{"compound": "ZnGa4Sn", "space_group": "C2/m", "method": "DFT (r2SCAN)", "Vzz at the Zn nucleus [×10²¹ V/m²]": -2.36, "(Vxx − Vyy)/Vzz at the Zn site": 0.79, "modulus of the zinc nuclear quadrupole coupling e²Qq/h [MHz]": 6.98, "Zn NQR frequency ν_NQR (highest line) [MHz]": 1.91, "Vzz at the Sn nucleus [×10²¹ V/m²]": 3.12, "(Vxx − Vyy)/Vzz at the Sn site": 0.30}